crystal & symmetry & system & method & remark & minimum optical phonon frequency ω$_{min}$ at the Γ point (imaginary modes negative) [cm⁻¹] \\
\hline
HfRuFeGe & F-43m & - & MACE-MPA-0 (machine-learned potential) & - & 182.4 \\
AlCuPtY$_3$Mg$_3$ & P$\bar{6}$, no. 174 & - & MACE-MPA-0 (machine-learned potential) & - & 79.03 \\
C$_{10}$H$_{12}$P$_2$ & P$\bar{1}$, no. 2 & - & rVV10 & - & 48.19 \\
CuCo$_2$CrN & P4/mmm, no. 123 & - & DFT-PBEsol & - & 114.8 \\
MgLi$_2$SiS$_2$Te$_2$ & C2, no. 5 & - & PET-OMat-S (machine-learned potential) & - & 63.76 \\
Pd$_3$NiCo$_4$ & R$\bar{3}$m, no. 166 & - & PET-OMat-S (machine-learned potential) & - & 62.85 \\
CuAu$_2$La$_2$ & C2/m, no. 12 & - & DFT-PBEsol & - & 38.14 \\
B2 ZrCu & - & [111] axis strained uniaxially by +1.5% & DFT-PBEsol & - & 148.9 \\
Y3Rh2Au & P4/mmm & - & PET-OMat-S (machine-learned potential) & - & 50.90 \\
CdIn4P4S & R3m & - & PET-OMat-S (machine-learned potential) & - & 36.39 \\
Co$_2$TaY$_2$ & Immm, no. 71 & - & SevenNet-0 (machine-learned potential) & - & 90.22 \\
KAuSe & P4/nmm & - & DFT-PBEsol & - & -63.95 \\
W6Ni7 & R-3m & - & MEAM (force field) & - & 168.5 \\
SnPb$_2$SrTe$_3$S & Pm, no. 6 & - & PET-MAD-S 1.6 (machine-learned potential) & - & 27.92 \\
AuPd$_3$Ta$_4$ & Pm, no. 6 & - & MACE-MPA-0 (machine-learned potential) & - & 34.74 \\
In2B2P3Sb & R3m & - & PET-MAD-S 1.6 (machine-learned potential) & - & 39.67 \\
BaVI4 & P2/m & - & PET-OMat-S+D3(BJ) (machine-learned potential) & - & 44.13 \\
Cs$_6$H$_4$ClF & C2/m, no. 12 & - & PET-MAD-S 1.6 (machine-learned potential) & - & 30.88 \\
NbTaC$_2$ & P$\bar{6}$m2, no. 187 & - & PET-OMAD-S (machine-learned potential) & - & 148.7 \\
MgZn$_3$O & Pm$\bar{3}$m, no. 221 & - & MACE-MPA-0 (machine-learned potential) & - & -136.7 \\
W$_2$V$_3$ & R$\bar{3}$m, no. 166 & - & SevenNet-l3i5 (machine-learned potential) & - & 105.7 \\
K2ZnCdAs2 & P-4m2 & - & PET-OMat-S (machine-learned potential) & - & 39.27 \\
TiNbMo14 & Cmmm & - & PET-MAD-S 1.6 (machine-learned potential) & - & 99.69 \\
Li6AsSb & P-6m2 & - & WC & - & 68.23 \\
CeScNi2Bi2 & P-4m2 & - & PET-OMat-S (machine-learned potential) & - & 62.15 \\
Mg4CoCu3 & P4/mmm & - & SevenNet-0 (machine-learned potential) & - & 58.46 \\
Cu$_6$PtCo & P$\bar{6}$m2, no. 187 & - & EAM (force field) & - & 90.97 \\
Mo$_2$W$_3$Al$_3$ & Cmm2, no. 35 & - & EAM (force field) & doubtful: it relaxed to a cell whose proportions differ from the given one's by over 8% & 11.57 \\
Al5PtPd2 & I4/mmm & - & EAM (force field) & - & 75.80 \\
Ru$_2$NbTi$_3$ & P4/mmm, no. 123 & - & DFT-PBEsol & - & 110.9 \\
Te$_2$I (ditellurium iodide) & C2/m, no. 12 & - & r²SCAN+D3(BJ) & - & 32.22 \\
InBi (indium bismuthide) & P4/nmm, no. 129 & - & DFT-r2SCAN & doubtful: it relaxed to a cell whose proportions differ from the given one's by over 8% & 37.82 \\